Q: What does DFT-HSE06 give for a (0001)-oriented surface of Ni<sub>2</sub>Se<sub>3</sub> (R-3c, No. 167) (thickness t = 10.4 Å) (remark: doubtful: it includes the strain energy of another functional's geometry)?
A: The E<sub>surf</sub> is 0.04 J/m2.

Q: What does r2SCAN+SOC give for the (010) surface of BaYCuSe3 (P21/m) (8.2 Å film) (remark: doubtful: it includes the strain energy of another functional's geometry)?
A: The E<sub>surf</sub> is 0.66 J/m2.

Q: What does WC give for a (110)-oriented surface of BiInPd<sub>2</sub>Ti<sub>2</sub> (I-42d, No. 122) (thickness t = 8.8 Å) (remark: doubtful: it includes the strain energy of another functional's geometry)?
A: The E<sub>surf</sub> is 1.58 J/m2.

Q: What does PET-MAD-S 1.6 (machine-learned potential) give for a (100)-oriented surface of CuPdBaSb<sub>2</sub> (P4/nmm, No. 129) (thickness t = 4.7 Å)?
A: The E<sub>surf</sub> is 0.64 J/m2.

Task: estimate the r2SCAN+SOC result for a (100)-oriented surface of AlGa<sub>2</sub>Ru<sub>3</sub> (Cmmm, No. 65) (thickness t = 8.4 Å) (remark: doubtful: it includes the strain energy of another functional's geometry).
Answer: E<sub>surf</sub> 2.09 J/m2

Q: What does PET-OMat-S (machine-learned potential) give for a (100)-oriented surface of CrV<sub>5</sub> (Cmmm, No. 65) (thickness t = 4.1 Å)?
A: The E<sub>surf</sub> is 2.50 J/m2.

Task: estimate the DFT-PBEsol result for a (010)-oriented surface of TiSnO<sub>3</sub> (P2<sub>1</sub>/m, No. 11) (thickness t = 3.7 Å).
Answer: E<sub>surf</sub> 0.41 J/m2

Task: estimate the DFT-r2SCAN result for the (001) face of barium hexafluorostannate (No. 225) (13.6 Å film).
Answer: E<sub>surf</sub> 0.25 J/m2

Q: What does vdW-DF2 give for a (11-20)-oriented surface of Ga<sub>2</sub>Cu<sub>2</sub>ZrY (P-6m2, No. 187) (thickness t = 8.5 Å) (remark: doubtful: it includes the strain energy of another functional's geometry)?
A: The E<sub>surf</sub> is 1.25 J/m2.

Task: estimate the r2SCAN+rVV10 result for a (110)-oriented surface of RhCrTi<sub>2</sub> (P4/mmm, No. 123) (thickness t = 4.2 Å).
Answer: E<sub>surf</sub> 2.68 J/m2

Q: What does BEEF-vdW give for a (10-10)-oriented surface of Cu<sub>5</sub>Mg (R32, No. 155) (thickness t = 7.8 Å) (remark: doubtful: it includes the strain energy of another functional's geometry)?
A: The E<sub>surf</sub> is 1.30 J/m2.

Q: What does r2SCAN+SOC give for a (11-20)-oriented surface of PtLuP (P-6m2, No. 187) (thickness t = 6.1 Å)?
A: The E<sub>surf</sub> is 1.56 J/m2.

Q: What does DFT-HSE06 give for a (100)-oriented surface of ZrNiGeAs (P4/nmm, No. 129) (thickness t = 7.4 Å) (remark: doubtful: it includes the strain energy of another functional's geometry)?
A: The E<sub>surf</sub> is 1.70 J/m2.

Q: What does DFT-r2SCAN give for a (001)-oriented surface of LaAs<sub>2</sub> (P2<sub>1</sub>/c, No. 14) (thickness t = 5.1 Å)?
A: The E<sub>surf</sub> is 0.98 J/m2.

Task: estimate the SevenNet-l3i5 (machine-learned potential) result for a (010)-oriented surface of Al<sub>6</sub>CuCo<sub>5</sub> (Cmmm, No. 65) (thickness t = 6.1 Å).
Answer: E<sub>surf</sub> 1.74 J/m2

Q: What does DFT-PBEsol give for a (010)-oriented surface of Rh<sub>2</sub>B (Pnma, No. 62) (thickness t = 5.7 Å)?
A: The E<sub>surf</sub> is 2.33 J/m2.

Q: What does DFT-r2SCAN give for a (100)-oriented surface of NaBGeO<sub>4</sub> (I-4, No. 82) (thickness t = 9.6 Å)?
A: The E<sub>surf</sub> is 1.48 J/m2.

Q: What does DFT (LDA) give for a (001)-oriented surface of Nb<sub>2</sub>TaGe<sub>6</sub> (C222, No. 21) (thickness t = 20.2 Å) (remark: doubtful: it includes the strain energy of another functional's geometry)?
A: The E<sub>surf</sub> is 2.07 J/m2.

Task: estimate the vdW-DF2 result for a (100)-oriented surface of Pt<sub>8</sub>Co (I4/mmm, No. 139) (thickness t = 16.5 Å) (remark: doubtful: it includes the strain energy of another functional's geometry).
Answer: E<sub>surf</sub> 1.27 J/m2

Task: estimate the DFT-HSE06 result for a (101)-oriented surface of AlNb<sub>4</sub>B (P4/mcc, No. 124) (thickness t = 3.9 Å) (remark: doubtful: it includes the strain energy of another functional's geometry).
Answer: E<sub>surf</sub> 2.57 J/m2

Task: estimate the AM05 result for a (110)-oriented surface of Ag<sub>4</sub>Sc (I4/m, No. 87) (thickness t = 13.8 Å) (remark: doubtful: it includes the strain energy of another functional's geometry).
Answer: E<sub>surf</sub> 1.50 J/m2

Q: What does DFT-PBEsol give for a (11-20)-oriented surface of Ir<sub>2</sub>YO<sub>6</sub> (P-31m, No. 162) (thickness t = 7.8 Å) (remark: not the ground state; doubtful)?
A: The E<sub>surf</sub> is 1.44 J/m2.

Task: estimate the HSE12s result for a (100)-oriented surface of Al<sub>5</sub>Ni<sub>2</sub>Ti (I4/mmm, No. 139) (thickness t = 9.8 Å) (remark: doubtful: it includes the strain energy of another functional's geometry).
Answer: E<sub>surf</sub> 1.92 J/m2

Task: estimate the DFT-PBEsol result for the (10-10) surface of Pd6Ge2As (P-62m) (5.9 Å film).
Answer: E<sub>surf</sub> 1.56 J/m2